Simulation summary

formula, symmetry, case, functional, work function φ [eV]
Ag4Al5, P-1, "(100) surface, 12.1 Å film", HSE12, 4.2